DFT results

Calculations on the reaction of H3PO4 with Hf(OH)3–OHf(OH)3 (model compound for HfO2) that cleaves the Hf–O linkage in aqueous solution (1 M etchant, 6 more waters treated explicitly, bond from the metal to the incoming group forms first) with r2SCAN-D4/SMD//B3LYP-D4 (remark: this method missed its lab check; no saddle was found, so a constrained structure stands in for it; includes the metal's uptake of water; the metal may hold too few waters; forms with a further bridge, which can be much lower, were left out) yield a Gibbs energy of the second transition state relative to the separated reactants (Hf-O breaks, 25 °C) of -112.5 kJ/mol.
Calculations on cleavage fracture on (111) planes in AlSb [F-43m] (cleaved between atomic layers 2.67 Å apart, one surface Al-terminated and the other Sb-terminated) with r²SCAN (remark: may depend on the slab's thickness) yield a largest atomic magnetic moment (rigidly separated, far apart) of 0.25 μB.
Calculations on Cl substituting for Se in cubic ZnSe (most favourable atomic arrangement for each defect charge) with r²SCAN (remark: not checked against measurements) yield a relaxation volume (charge +1, Fermi level at the valence band top) of 5.3 Å³, a relaxation volume (charge +1, Fermi level at the conduction band bottom) of 15.8 Å³, a slope of the formation energy with tensile biaxial strain in the (001) plane (charge +1, Fermi level at the valence band top) of -18 meV/% and a slope of the formation energy with tensile strain under uniaxial stress along [110] (charge +1, Fermi level at the valence band top) of -9 meV/%.
Calculations on a Ga atom (with a share of the trapped electrons; neighbours O at 1.87, 1.93 and 1.93 Å; nearest metal Zn at 2.58 Å; 1.62 Å from the defect) at an O vacancy (charge 0; the missing O was bonded to 1 Ga and 2 Zn; nearest metals Zn at 1.6 Å, Ga at 1.6 Å, Zn at 2.1 Å, Zn at 3.3 Å and Ga at 3.3 Å) in amorphous In-Ga-Zn oxide (In:Ga:Zn = 1:1:2) with r²SCAN (remark: a learned potential made the glass; includes a lasting rearrangement of the glass) yield a gain of s electrons in the atom's sphere (relative to the same atom without the defect) of 0.10.